Relaxed structures from a DFT study of Ir on Si's site at the perfect 60° dislocation in Si (Fd-3m)

They can include metastable forms and reference structures, such as a clean host or a free molecule. Learned potentials proposed many of the starting structures, and made any amorphous part.

The defect in the dipole's cell (IrSi575, net moment 1 μB), relaxed in r2SCAN:
576
Lattice="18.2425 -18.9558 -1.0481 21.6862 18.9558 0.6063 0 0 15.3992" pbc="T T T"
Si 23.834 -0.39 -0.2
Si 25.975 0.456 -0.21
Si 17.627 -2.762 -0.065
Si 19.815 -16.203 0.017
Si 22.102 -15.402 0.027
Si 20.053 -6.718 0.05
Si 22.264 -5.917 0.046
Si 15.477 -3.599 0.005
Si 22.112 -3.552 -0.041
Si 24.318 -2.723 -0.025
Si 15.463 -15.429 0.084
Si 15.631 -13.077 0.145
Si 22.272 -13.033 0.074
Si 24.546 -12.269 0.112
Si 17.84 -12.249 0.095
Si 17.891 -9.888 0.111
Si 24.594 -9.873 0.107
Si 20.103 -9.082 0.083
Si 13.496 -6.837 0.148
Si 26.842 -6.645 0.115
Si 15.639 -5.952 0.088
Si 29.078 -3.315 0.132
Si 11.296 -3.178 0.144
Si 13.535 -9.158 0.18
Si 26.848 -9.072 0.165
Si 29.092 -5.764 0.178
Si 11.335 -9.898 0.347
Si 10.888 -0.929 0.332
Si 31.488 -2.646 0.371
Si 9.127 -6.144 0.485
Si 38.774 -0.426 0.528
Si 6.913 -6.787 0.606
Si 9.142 -3.858 0.59
Si 32.021 -0.311 0.589
Si 34.374 0.44 0.581
Si 4.985 -2.75 0.759
Ir 29.505 0.62 0.811
Si 34.914 2.757 0.757
Si 30.805 3.796 0.923
Si 33.016 6.747 0.891
Si 5.427 -0.414 0.975
Si 7.703 0.308 1.042
Si 1.13 0.41 0.983
Si 30.799 6.094 1.012
Si 8.396 2.618 1.135
Si 28.599 9.863 1.141
Si 28.757 2.787 1.197
Si 10.84 3.289 1.339
Si 10.84 5.744 1.294
Si 26.459 6.783 1.317
Si 13.086 9.06 1.312
Si 26.409 9.109 1.298
Si 24.303 13.057 1.35
Si 24.479 3.569 1.449
Si 17.679 5.911 1.426
Si 24.308 5.922 1.38
Si 13.094 6.634 1.355
Si 19.891 6.707 1.422
Si 19.838 9.07 1.398
Si 15.343 9.861 1.374
Si 22.05 9.873 1.372
Si 22.095 12.232 1.397
Si 15.388 12.256 1.378
Si 17.661 13.021 1.418
Si 24.454 15.411 1.423
Si 15.623 2.725 1.488
Si 22.322 2.748 1.52
Si 17.832 3.545 1.504
Si 17.821 15.39 1.475
Si 20.108 16.186 1.484
Si 27.461 -0.113 1.62
Si 13.975 -0.458 1.671
Si 20.546 -0.41 1.715
Si 16.114 0.387 1.656
Si 22.724 0.407 1.712
Si 18.76 -3.564 1.875
Si 25.582 -3.431 1.927
Si 14.375 -2.809 1.925
Si 20.945 -2.756 1.861
Si 16.512 -16.235 1.981
Si 18.752 -15.397 1.953
Si 18.931 -13.035 2.008
Si 21.171 -12.23 2
Si 21.229 -9.858 2.007
Si 16.799 -9.092 2.041
Si 23.469 -9.061 2.021
Si 16.741 -6.74 2.013
Si 23.441 -6.672 1.981
Si 18.926 -5.924 1.966
Si 25.68 -5.837 2.014
Si 12.362 -3.907 2.048
Si 27.845 -2.508 1.983
Si 14.582 -12.252 2.081
Si 14.616 -9.917 2.103
Si 27.974 -9.918 2.108
Si 30.228 -6.617 2.132
Si 12.433 -6.19 2.126
Si 32.517 -5.878 2.249
Si 10.235 -9.17 2.308
Si 32.629 -3.489 2.297
Si 10.229 -6.868 2.369
Si 34.974 -2.756 2.358
Si 8.121 -2.953 2.55
Si 35.454 -0.419 2.456
Si 37.74 0.386 2.462
Si 5.864 -5.966 2.553
Si 31.112 0.744 2.565
Si 5.934 -3.64 2.652
Si 33.968 3.633 2.72
Si 10.841 -0.898 2.777
Si 31.768 2.969 2.836
Si 34.064 5.958 2.796
Si 2.176 -0.401 2.906
Si 4.467 0.404 2.942
Si 8.562 -0.671 2.963
Si 4.947 2.741 2.999
Si 29.722 6.816 2.976
Si 29.697 9.12 3.035
Si 7.295 3.465 3.062
Si 7.419 5.857 3.093
Si 27.731 3.56 3.217
Si 27.597 5.927 3.172
Si 9.708 6.6 3.195
Si 11.963 9.904 3.218
Si 25.318 9.916 3.214
Si 12.148 2.624 3.319
Si 14.286 5.877 3.301
Si 16.521 6.691 3.338
Si 23.199 6.719 3.301
Si 16.482 9.071 3.307
Si 23.141 9.074 3.286
Si 18.721 9.859 3.322
Si 18.771 12.228 3.339
Si 25.347 12.246 3.258
Si 21.012 13.026 3.333
Si 18.998 2.748 3.447
Si 25.589 2.78 3.388
Si 14.395 3.494 3.377
Si 21.183 3.555 3.425
Si 21.013 5.914 3.35
Si 21.183 15.388 3.397
Si 23.427 16.215 3.376
Si 12.688 0.305 3.499
Si 17.224 -0.422 3.623
Si 23.995 -0.378 3.627
Si 19.389 0.401 3.608
Si 26.197 0.48 3.576
Si 22.122 -3.544 3.804
Si 17.637 -2.764 3.79
Si 24.34 -2.726 3.82
Si 19.815 -16.2 3.868
Si 15.481 -15.426 3.924
Si 22.099 -15.394 3.875
Si 22.272 -13.027 3.922
Si 17.847 -12.246 3.943
Si 20.107 -9.078 3.93
Si 20.058 -6.712 3.894
Si 15.643 -5.953 3.943
Si 22.272 -5.911 3.891
Si 15.49 -3.599 3.85
Si 11.217 -2.999 3.857
Si 15.638 -13.071 3.984
Si 24.546 -12.262 3.958
Si 17.895 -9.885 3.958
Si 24.597 -9.866 3.954
Si 26.852 -9.064 4.01
Si 26.849 -6.634 3.962
Si 29.098 -5.744 4.026
Si 29.102 -3.287 3.971
Si 13.546 -9.176 4.06
Si 13.514 -6.867 4.053
Si 11.34 -9.896 4.205
Si 31.524 -2.641 4.222
Si 9.135 -6.101 4.321
Si 32.146 -0.325 4.33
Si 6.921 -6.763 4.445
Si 9.133 -3.801 4.413
Si 38.781 -0.429 4.377
Si 34.452 0.413 4.395
Si 5.009 -2.75 4.625
Si 34.946 2.742 4.596
Si 1.116 0.415 4.824
Si 30.798 3.818 4.812
Si 33.019 6.754 4.753
Si 5.524 -0.425 4.864
Si 30.802 6.108 4.882
Si 7.871 0.288 4.979
Si 8.429 2.625 4.995
Si 28.602 9.883 4.981
Si 10.847 5.749 5.147
Si 26.461 6.788 5.068
Si 26.412 9.114 5.096
Si 10.855 3.298 5.198
Si 24.31 5.932 5.216
Si 13.098 6.637 5.207
Si 13.089 9.062 5.163
Si 19.837 9.071 5.247
Si 15.345 9.862 5.225
Si 22.051 9.874 5.219
Si 22.096 12.235 5.247
Si 15.39 12.255 5.23
Si 24.308 13.057 5.205
Si 15.612 2.726 5.333
Si 28.72 2.948 5.27
Si 24.464 3.581 5.293
Si 17.675 5.908 5.276
Si 19.889 6.705 5.271
Si 17.663 13.018 5.268
Si 17.826 15.386 5.323
Si 24.467 15.413 5.285
Si 20.108 16.184 5.331
Si 22.315 2.75 5.357
Si 17.828 3.541 5.351
Si 13.842 -0.502 5.493
Si 20.578 -0.408 5.53
Si 16.008 0.377 5.488
Si 22.753 0.411 5.501
Si 27.271 -0.313 5.632
Si 18.767 -3.566 5.727
Si 20.952 -2.756 5.707
Si 16.515 -16.233 5.833
Si 18.755 -15.402 5.808
Si 23.422 -6.699 5.831
Si 18.936 -5.925 5.815
Si 12.29 -3.735 5.811
Si 25.55 -3.5 5.782
Si 14.378 -2.809 5.761
Si 27.798 -2.631 5.845
Si 18.929 -13.04 5.86
Si 14.6 -12.269 5.933
Si 21.168 -12.238 5.852
Si 21.22 -9.869 5.857
Si 16.806 -9.091 5.891
Si 23.459 -9.08 5.871
Si 16.751 -6.736 5.863
Si 12.387 -6.059 5.942
Si 25.656 -5.883 5.868
Si 14.634 -9.943 5.961
Si 27.975 -9.912 5.956
Si 30.23 -6.608 5.981
Si 32.521 -5.875 6.103
Si 32.646 -3.487 6.15
Si 10.24 -9.14 6.152
Si 10.221 -6.838 6.21
Si 34.989 -2.76 6.211
Si 35.486 -0.427 6.306
Si 37.76 0.384 6.32
Si 31.398 0.654 6.302
Si 5.88 -5.962 6.406
Si 8.182 -2.953 6.422
Si 29.113 0.874 6.4
Si 5.977 -3.631 6.515
Si 34.007 3.634 6.556
Si 34.08 5.959 6.643
Si 2.151 -0.398 6.739
Si 31.823 2.945 6.657
Si 4.424 0.415 6.753
Si 4.945 2.746 6.84
Si 29.705 6.861 6.825
Si 8.76 -0.727 6.92
Si 7.294 3.48 6.902
Si 7.417 5.868 6.938
Si 29.699 9.158 6.882
Si 27.506 6.158 7.029
Si 9.707 6.608 7.043
Si 27.573 3.875 7.069
Si 23.206 6.727 7.146
Si 23.146 9.079 7.134
Si 11.964 9.911 7.067
Si 25.336 9.888 7.054
Si 25.365 12.23 7.102
Si 12.151 2.594 7.177
Si 25.557 2.79 7.226
Si 14.394 3.484 7.23
Si 14.284 5.87 7.153
Si 21.02 5.914 7.196
Si 16.519 6.687 7.189
Si 16.48 9.068 7.158
Si 18.719 9.857 7.173
Si 18.768 12.227 7.191
Si 21.008 13.024 7.183
Si 21.173 15.386 7.247
Si 23.412 16.217 7.22
Si 18.998 2.748 7.293
Si 21.183 3.553 7.271
Si 17.226 -0.417 7.429
Si 12.749 0.279 7.422
Si 19.404 0.401 7.425
Si 23.828 -0.4 7.485
Si 25.969 0.441 7.456
Si 17.629 -2.759 7.631
Si 19.823 -16.204 7.722
Si 22.107 -15.403 7.729
Si 20.051 -6.72 7.747
Si 22.263 -5.923 7.743
Si 15.479 -3.594 7.703
Si 22.109 -3.557 7.655
Si 24.317 -2.736 7.668
Si 15.483 -15.43 7.781
Si 15.64 -13.078 7.844
Si 22.274 -13.034 7.775
Si 24.548 -12.269 7.812
Si 17.845 -12.249 7.795
Si 17.893 -9.889 7.809
Si 24.595 -9.874 7.806
Si 20.103 -9.083 7.782
Si 13.501 -6.828 7.847
Si 26.843 -6.646 7.816
Si 15.644 -5.947 7.786
Si 29.094 -3.303 7.833
Si 11.296 -3.175 7.843
Si 13.543 -9.146 7.879
Si 26.851 -9.072 7.863
Si 29.097 -5.756 7.882
Si 11.343 -9.875 8.047
Si 10.887 -0.927 8.031
Si 31.533 -2.633 8.069
Si 9.126 -6.139 8.185
Si 38.786 -0.429 8.247
Si 32.223 -0.325 8.225
Si 6.911 -6.779 8.306
Si 9.141 -3.854 8.289
Si 34.496 0.4 8.256
Si 34.951 2.736 8.447
Si 4.984 -2.752 8.459
Si 30.798 3.848 8.606
Si 33.027 6.776 8.588
Si 5.42 -0.414 8.675
Si 7.698 0.308 8.742
Si 1.137 0.408 8.694
Si 30.813 6.134 8.705
Si 29.039 0.915 8.849
Si 8.394 2.618 8.834
Si 28.594 9.874 8.842
Si 28.635 3.166 8.978
Si 10.84 3.29 9.039
Si 10.84 5.744 8.992
Si 26.431 6.826 8.997
Si 13.087 9.061 9.011
Si 26.395 9.139 8.988
Si 24.307 13.049 9.044
Si 24.448 3.583 9.14
Si 17.681 5.912 9.124
Si 24.293 5.936 9.074
Si 13.095 6.634 9.055
Si 19.894 6.708 9.118
Si 19.84 9.072 9.096
Si 15.345 9.859 9.077
Si 22.052 9.875 9.068
Si 22.095 12.234 9.096
Si 15.39 12.254 9.084
Si 17.664 13.018 9.123
Si 24.453 15.405 9.121
Si 15.625 2.726 9.185
Si 22.3 2.749 9.215
Si 17.834 3.546 9.2
Si 17.827 15.387 9.184
Si 20.112 16.184 9.19
Si 13.978 -0.456 9.367
Si 20.527 -0.414 9.401
Si 27.17 -0.296 9.415
Si 16.119 0.389 9.35
Si 22.698 0.405 9.392
Si 18.756 -3.567 9.573
Si 25.539 -3.497 9.63
Si 14.378 -2.806 9.624
Si 20.939 -2.76 9.556
Si 16.519 -16.239 9.684
Si 18.755 -15.401 9.656
Si 18.929 -13.04 9.709
Si 21.167 -12.238 9.7
Si 21.22 -9.87 9.707
Si 16.797 -9.096 9.739
Si 23.457 -9.08 9.721
Si 16.739 -6.742 9.712
Si 23.419 -6.7 9.681
Si 18.923 -5.927 9.665
Si 25.653 -5.882 9.716
Si 12.364 -3.902 9.747
Si 27.778 -2.607 9.686
Si 14.578 -12.259 9.775
Si 14.613 -9.922 9.8
Si 27.973 -9.921 9.808
Si 30.226 -6.621 9.834
Si 12.436 -6.185 9.825
Si 10.238 -9.157 10.008
Si 32.514 -5.88 9.956
Si 32.626 -3.49 10.003
Si 31.133 0.715 10.028
Si 10.23 -6.858 10.069
Si 34.972 -2.76 10.067
Si 35.46 -0.426 10.189
Si 37.742 0.382 10.188
Si 5.863 -5.965 10.257
Si 8.121 -2.952 10.251
Si 5.934 -3.638 10.353
Si 33.954 3.618 10.381
Si 10.843 -0.896 10.476
Si 31.75 2.94 10.475
Si 34.058 5.949 10.482
Si 2.174 -0.405 10.618
Si 4.465 0.402 10.648
Si 8.563 -0.669 10.662
Si 4.947 2.739 10.702
Si 29.716 6.835 10.674
Si 29.698 9.136 10.736
Si 7.295 3.463 10.763
Si 7.418 5.855 10.794
Si 27.538 6.079 10.904
Si 9.707 6.598 10.895
Si 11.962 9.901 10.918
Si 25.315 9.918 10.924
Si 12.149 2.624 11.018
Si 27.606 3.765 10.971
Si 14.288 5.876 11
Si 16.524 6.69 11.039
Si 23.193 6.727 11.003
Si 16.484 9.07 11.009
Si 23.138 9.08 10.988
Si 18.723 9.858 11.025
Si 18.772 12.227 11.044
Si 25.347 12.247 10.961
Si 21.014 13.025 11.036
Si 18.993 2.748 11.148
Si 25.538 2.8 11.079
Si 14.398 3.493 11.076
Si 21.176 3.557 11.128
Si 21.009 5.916 11.051
Si 21.183 15.386 11.104
Si 23.428 16.21 11.079
Si 12.692 0.305 11.197
Si 17.223 -0.422 11.321
Si 23.883 -0.393 11.339
Si 19.387 0.401 11.307
Si 26.035 0.483 11.312
Si 15.49 -3.599 11.55
Si 22.104 -3.555 11.505
Si 17.637 -2.765 11.49
Si 24.316 -2.737 11.521
Si 19.811 -16.202 11.573
Si 15.463 -15.432 11.613
Si 22.096 -15.397 11.579
Si 22.268 -13.031 11.624
Si 17.839 -12.252 11.642
Si 20.101 -9.085 11.63
Si 20.049 -6.72 11.595
Si 15.643 -5.953 11.642
Si 22.262 -5.922 11.592
Si 11.219 -2.997 11.558
Si 15.628 -13.076 11.681
Si 24.543 -12.268 11.659
Si 17.889 -9.891 11.658
Si 24.591 -9.875 11.655
Si 26.846 -9.077 11.712
Si 26.834 -6.652 11.665
Si 29.083 -5.768 11.728
Si 29.061 -3.32 11.674
Si 13.547 -9.176 11.758
Si 13.515 -6.866 11.752
Si 11.342 -9.894 11.901
Si 31.474 -2.65 11.912
Si 9.136 -6.099 12.023
Si 31.965 -0.305 11.998
Si 6.923 -6.761 12.149
Si 9.134 -3.799 12.114
Si 38.766 -0.429 12.103
Si 34.338 0.42 12.081
Si 5.011 -2.751 12.327
Si 34.92 2.736 12.272
Si 33.021 6.756 12.441
Si 1.107 0.413 12.538
Si 30.814 3.811 12.471
Si 5.529 -0.426 12.566
Si 30.808 6.104 12.563
Si 7.874 0.288 12.68
Si 8.43 2.624 12.696
Si 28.603 9.885 12.688
Si 10.847 5.748 12.847
Si 26.439 6.828 12.833
Si 26.403 9.145 12.829
Si 28.69 3.063 12.888
Si 10.856 3.297 12.898
Si 24.298 5.943 12.923
Si 13.099 6.634 12.906
Si 13.089 9.059 12.862
Si 19.838 9.069 12.95
Si 15.344 9.86 12.926
Si 22.051 9.872 12.924
Si 15.389 12.254 12.933
Si 24.309 13.053 12.912
Si 15.612 2.725 13.035
Si 24.449 3.592 13.002
Si 17.676 5.906 12.978
Si 19.89 6.704 12.975
Si 22.098 12.233 12.951
Si 17.662 13.019 12.973
Si 17.818 15.388 13.034
Si 24.47 15.409 12.988
Si 20.103 16.183 13.039
Si 22.303 2.754 13.065
Si 17.828 3.539 13.055
Si 13.843 -0.503 13.194
Si 20.552 -0.411 13.244
Si 16.011 0.376 13.19
Si 22.715 0.412 13.231
Si 27.144 -0.335 13.289
Si 18.763 -3.569 13.429
Si 20.946 -2.757 13.411
Si 16.487 -16.233 13.531
Si 18.737 -15.404 13.507
Si 23.415 -6.703 13.532
Si 18.933 -5.927 13.517
Si 12.29 -3.737 13.511
Si 25.531 -3.502 13.483
Si 14.378 -2.811 13.462
Si 27.774 -2.634 13.544
Si 18.92 -13.043 13.559
Si 14.594 -12.27 13.631
Si 21.162 -12.241 13.552
Si 21.216 -9.872 13.558
Si 16.803 -9.093 13.591
Si 23.455 -9.083 13.572
Si 16.749 -6.739 13.564
Si 12.386 -6.063 13.642
Si 25.648 -5.887 13.568
Si 14.631 -9.945 13.66
Si 27.973 -9.916 13.658
Si 30.225 -6.618 13.68
Si 32.51 -5.87 13.8
Si 32.617 -3.476 13.845
Si 10.241 -9.149 13.851
Si 10.221 -6.845 13.91
Si 34.958 -2.751 13.913
Si 28.928 0.969 13.886
Si 35.37 -0.404 14.014
Si 37.693 0.39 14.026
Si 31.252 0.724 14.032
Si 5.882 -5.962 14.11
Si 8.183 -2.953 14.123
Si 5.98 -3.632 14.217
Si 34.006 3.634 14.234
Si 31.817 2.975 14.348
Si 34.073 5.957 14.336
Si 2.158 -0.399 14.44
Si 4.429 0.415 14.454
Si 4.947 2.746 14.542
Si 29.716 6.839 14.524
Si 8.763 -0.728 14.62
Si 7.295 3.479 14.603
Si 7.417 5.867 14.639
Si 29.703 9.141 14.582
Si 9.707 6.605 14.744
Si 27.625 3.812 14.83
Si 27.529 6.112 14.753
Si 23.146 9.077 14.841
Si 11.963 9.904 14.766
Si 25.333 9.896 14.782
Si 25.365 12.235 14.816
Si 12.151 2.593 14.878
Si 25.569 2.79 14.911
Si 14.393 3.483 14.931
Si 14.283 5.868 14.853
Si 21.019 5.912 14.903
Si 16.518 6.685 14.89
Si 23.205 6.724 14.859
Si 16.48 9.066 14.858
Si 18.718 9.855 14.874
Si 18.768 12.224 14.891
Si 21.008 13.022 14.884
Si 21.175 15.383 14.947
Si 23.413 16.217 14.92
Si 18.999 2.746 15
Si 21.184 3.553 14.983
Si 17.222 -0.419 15.138
Si 12.75 0.278 15.123
Si 19.399 0.399 15.142
